rev-vdW-DF2 gives Co(iPr-amd)2 adsorbed on Co/Si-terminated CoSi(100) precovered with 20.5 Co per nm² (1.56 nm² cell, iPr-amd: N,N'-diisopropylacetamidinate) (remark: this method missed its lab check on clean surfaces) an adsorption energy (negative if bound) of -4.97 eV. r2SCAN+rVV10//rev-vdW-DF2 gives CH3 adsorbed on Si-terminated NiSi2(111) precovered with 15.6 Ni per nm² (in-plane cell area 1.15 nm²) (remark: the same calculation in rev-vdW-DF2 missed its lab check on clean surfaces) an adsorption energy (negative if bound) of -1.75 eV and a change in adsorption energy from the clean surface (positive if weaker) of 0.95 eV. optB88-vdW//rev-vdW-DF2 gives AlI3 adsorption on Al-terminated θ-phase CuAl2(001) bearing 2.2 preadsorbed 1-dimethylamino-2-propoxide ligands per nm² (1.83 nm² cell, dmap: 1-dimethylamino-2-propoxide) (remark: the same calculation in rev-vdW-DF2 missed its lab check on clean surfaces; the surface itself rearranges) an adsorption energy (negative if bound) of -2.30 eV. optB88-vdW//rev-vdW-DF2 predicts that O3 adsorbed on Ru(0001) precovered with 5.9 Cl per nm² (1.02 nm² cell) (remark: the same calculation in rev-vdW-DF2 missed its lab check on clean surfaces; an adsorbed state may be short-lived; it may split as it lands) has an adsorption energy (negative if bound) of -2.98 eV. optB88-vdW//rev-vdW-DF2 gives Si2H6 adsorbed on Si-terminated tetragonal MoSi2(112) precovered with 9.7 CO per nm² (1.24 nm² cell) (remark: the same calculation in rev-vdW-DF2 missed its lab check on clean surfaces; the surface itself rearranges; the layer has a lower arrangement that the search missed; may include a further rebuilding of the surface) an adsorption energy (negative if bound) of -0.49 eV and a change in adsorption energy from the clean surface (positive if weaker) of -0.03 eV. r2SCAN+rVV10 gives the CF2/α-Al2O3(1-102) adsorption system, bare surface (molecular adsorption, coverage 0.82 nm⁻²) (remark: not checked against measurements; at best metastable, as a reacted form is lower in r2SCAN+rVV10; a bond of the surface opens) an adsorption energy (negative if bound) of -1.43 eV. HSE06-D3//r2SCAN+rVV10 predicts that InMe3 adsorbed on α-cristobalite SiO2(101) with 4.9 NH2 per nm² (molecular adsorption, coverage 0.61 nm⁻²) (remark: not checked against measurements; the surface is metastable, as it has a lower form) has an adsorption energy (negative if bound) of -1.18 eV. RPBE//rev-vdW-DF2 predicts that MoO2Cl2 adsorbed on Si-terminated Mo3Si(110) precovered with 11.8 O per nm² (in-plane cell area 1.35 nm²) (remark: the same calculation in rev-vdW-DF2 missed its lab check on clean surfaces; the surface itself rearranges; the layer rearranges into a higher form than its reference, and a lower one may exist; it may split as it lands; the layer has a lower arrangement that the search missed) has an adsorption energy (negative if bound) of 0.61 eV and a change in adsorption energy from the clean surface (positive if weaker) of 1.58 eV. r2SCAN+rVV10//rev-vdW-DF2 gives AlCl3 adsorbed on Al-terminated RuAl(100) precovered with 1.9 PF3 per nm² (1.07 nm² cell) (remark: the same calculation in rev-vdW-DF2 missed its lab check on clean surfaces) an adsorption energy (negative if bound) of -2.65 eV and a change in adsorption energy from the clean surface (positive if weaker) of 0.00 eV. ωB97M-V//r2SCAN+rVV10 gives CO2 adsorbate on bixbyite Y2O3(111) bearing 3.1 bridging F per nm² from fluorination (molecular adsorption, coverage 0.52 nm⁻²) (remark: not checked against measurements) an adsorption energy (negative if bound) of -1.34 eV. rev-vdW-DF2//r2SCAN+rVV10 predicts that NH2 adsorbed on bare InAs(110) (coverage 0.64 per nm², intact) (remark: the same calculation in r2SCAN+rVV10 missed its lab check) has an adsorption energy (negative if bound) of -1.60 eV. RPBE-D3//r2SCAN+rVV10 predicts that aniline adsorbed on bare 4H-SiC(11-20) (coverage 0.93 per nm², intact) (remark: the same calculation in r2SCAN+rVV10 missed its lab check) has an adsorption energy (negative if bound) of -3.94 eV. rev-vdW-DF2 gives CH3 adsorbed on Si-terminated tetragonal WSi2(112) precovered with 4.8 CH3 per nm² (in-plane cell area 1.24 nm²) (remark: this method missed its lab check on clean surfaces) an adsorption energy (negative if bound) of -1.56 eV and a change in adsorption energy from the clean surface (positive if weaker) of 1.34 eV. HSE06-D3//r2SCAN+rVV10 predicts that Sn(NMe2)4 adsorbed on GaN(0001), with OH on three in four of the top Ga atoms and H2O on the rest (coverage 0.95 per nm², intact) (remark: not checked against measurements; the slab has an unscreened polarization field; the surface is metastable, as it has a lower form) has an adsorption energy (negative if bound) of -0.98 eV. HSE06-D3//r2SCAN+rVV10 predicts that Ru(EtCp)2 adsorbed on bare β-Si3N4(0001) (coverage 0.67 per nm², intact) (remark: not checked against measurements; partly dissociated, with a bond stretched by over 18%; the surface is metastable, as it has a lower form) has an adsorption energy (negative if bound) of -3.76 eV. optB88-vdW//rev-vdW-DF2 gives HI adsorbed on the Ir(111) surface precovered with 13.6 × 10^14 F atoms/cm² (in-plane cell area 1.03 nm²) (remark: the same calculation in rev-vdW-DF2 missed its lab check on clean surfaces; an adsorbed state may be short-lived) an adsorption energy (negative if bound) of -1.64 eV. optB88-vdW//rev-vdW-DF2 predicts that I adatom on Al-terminated Ni2Al3(10-11) (remark: the same calculation in rev-vdW-DF2 missed its lab check) has an adsorption energy (negative if bound) of -3.36 eV and a formation energy (against HI(g) and H2(g)) of -2.29 eV. rev-vdW-DF2 gives the Ni(CO)4 adsorbate on the NiAl(110) slab with mixed Al–Ni termination and a pre-existing adlayer of 4.3 C2H5 units per nm² (in-plane cell area 0.94 nm²) (remark: this method missed its lab check on clean surfaces; the layer rearranges into a higher form than its reference, and a lower one may exist) an adsorption energy (negative if bound) of -1.11 eV and a change in adsorption energy from the clean surface (positive if weaker) of 0.62 eV. optB88-vdW//rev-vdW-DF2 predicts that ZnF2 adsorbed on Pt(111) (remark: the same calculation in rev-vdW-DF2 missed its lab check) has an adsorption energy (negative if bound) of -1.12 eV and a formation energy (against Zn(s), HF(g) and H2(g)) of -0.81 eV. rev-vdW-DF2 gives CH2CO adsorbed on a MnP-type RhSi(011) slab (axes b < a < c), Si-terminated and precovered with 15.2 Si per nm² (in-plane cell area 1.58 nm²) (remark: this method missed its lab check on clean surfaces) an adsorption energy (negative if bound) of -1.92 eV and a change in adsorption energy from the clean surface (positive if weaker) of -0.23 eV. RPBE-D3//r2SCAN+rVV10 gives SiMe3Cl adsorbed on AlN(0001), with three F for every four top Al atoms (molecular adsorption, coverage 1.00 nm⁻²) (remark: not checked against measurements; the slab has an unscreened polarization field; at best metastable, as a reacted form is lower in r2SCAN+rVV10; a bond of the surface opens) an adsorption energy (negative if bound) of -1.52 eV. RPBE//rev-vdW-DF2 predicts that atomic I on Cl-precovered Rh(111) (6.0 Cl/nm²) (in-plane cell area 1.01 nm²) (remark: the same calculation in rev-vdW-DF2 missed its lab check on clean surfaces) has an adsorption energy (negative if bound) of -1.97 eV and a change in adsorption energy from the clean surface (positive if weaker) of 0.67 eV. ωB97M-V//r2SCAN+rVV10 predicts that O2 adsorbed on bare amorphous HfO2 (coverage 0.84 per nm², intact) (remark: not checked against measurements; one small patch, and a learned potential made the glass) has an adsorption energy (negative if bound) of -0.33 eV. rev-vdW-DF2 predicts that PH3 adsorbed on bare Au(111) (coverage 0.86 per nm², intact) (remark: the same calculation in r2SCAN+rVV10 missed its lab check; the real surface's reconstruction is left out) has an adsorption energy (negative if bound) of -0.80 eV. RPBE-D3//r2SCAN+rVV10 gives SiMe3(NHSiMe3) adsorbed on Ge(100)-(2×1), with one OH and one H on each dimer, and every OH on the same side of the row (molecular adsorption, coverage 0.78 nm⁻²) (remark: not checked against measurements) an adsorption energy (negative if bound) of -0.86 eV. rev-vdW-DF2 predicts that Zn(C2H5)2 adsorbed on the Mo(110) surface precovered with 5.3 × 10^14 I atoms/cm² (in-plane cell area 1.12 nm²) (remark: this method missed its lab check on clean surfaces) has an adsorption energy (negative if bound) of -0.89 eV. ωB97M-V//r2SCAN+rVV10 predicts that F2 on the fully Si–Cl terminated Si(111) surface (molecular adsorption, coverage 0.87 nm⁻²) (remark: not checked against measurements; at best metastable, as a reacted form is lower in r2SCAN+rVV10) has an adsorption energy (negative if bound) of -0.05 eV. r2SCAN+rVV10 gives O2 adsorption on clean P4_2/mnm GeO2(110) (molecular adsorption, coverage 0.93 nm⁻²) (remark: not checked against measurements; depends on the slab's thickness) an adsorption energy (negative if bound) of -0.28 eV. RPBE//rev-vdW-DF2 predicts that Si3H8 adsorbed on Ru/Si-terminated CsCl-type RuSi(110) precovered with 2.1 tmm per nm² (0.97 nm² cell, tmm: trimethylenemethane) (remark: the same calculation in rev-vdW-DF2 missed its lab check on clean surfaces; an adsorbate has partly split; it may split as it lands) has an adsorption energy (negative if bound) of -1.58 eV and a change in adsorption energy from the clean surface (positive if weaker) of 0.78 eV. r2SCAN+rVV10//rev-vdW-DF2 predicts that Si2H6 adsorbed on Ni/Si-terminated NiSi(111) precovered with 6.9 Cl per nm² (1.16 nm² cell) (remark: the same calculation in rev-vdW-DF2 missed its lab check on clean surfaces) has an adsorption energy (negative if bound) of -0.53 eV. rev-vdW-DF2//r2SCAN+rVV10 gives WCl5 adsorbate on bixbyite In2O3(111) bearing 3.4 bridging F per nm² from fluorination (molecular adsorption, coverage 0.56 nm⁻²) (remark: not checked against measurements; partly dissociated, with a bond stretched by over 18%; the gap nearly closes, so it's sensitive to the cell and method; a bond of the surface opens) an adsorption energy (negative if bound) of -2.76 eV. r2SCAN+rVV10 predicts that pyridine adsorbed on hydroxylated monoclinic ZrO2(001), with 7.5 bridging OH per nm² (molecular adsorption, coverage 0.93 nm⁻²) (remark: not checked against measurements) has an adsorption energy (negative if bound) of -1.07 eV.